DFT results

C5MoScW2Zr [Pm, no. 6] | r²SCAN | minimum plasma energy ħω_p over all directions: 1.32 eV | maximum plasma frequency over all directions: 3.59 eV | unscreened plasma frequency along a: 3.54 eV | plasma frequency for light polarized along b: 3.59 eV | ω_p,c: 1.32 eV | √⟨v_F²⟩: 3.20 10⁵ m/s
AsCaGe16Mg15N31 [P1, no. 1] | r2SCANh | calculated energy gap: 3.13 eV
EuF2 [Fm-3m, no. 225] | HSE | calculated minimum direct band gap: 2.51 eV
Mo2O14Ta2W [Pmn2_1, no. 31] | G₀W₀@r2SCAN | calculated E_g (G0W0): 3.27 eV
Ga2IrRh [P4/mmm, no. 123], (100) facet, sites: 1 | RPA, on RPBE's structures | H adsorption energy (RPA): -0.53 eV | S adsorption energy (RPA): -1.26 eV | RPA adsorption energy of H relative to that of S: 0.73 eV
Sc2GeAs [R-3m] | r²SCAN | net magnetic moment μ: 0.00 μB per atom
AlO6Y3 [R-3, no. 148], (21-34) facet | G₀W₀@r2SCAN, with the vacuum from r2SCAN | electron affinity χ of the lowest-energy surface from G_0W_0: -0.21 eV | G0W0 ionization potential of the most stable surface: 6.78 eV
Y3Ag2Al7 [R-3m] | RPA on RPBE's orbitals, for r2SCAN's lowest face | surface energy in the random phase approximation: 1.37 J/m2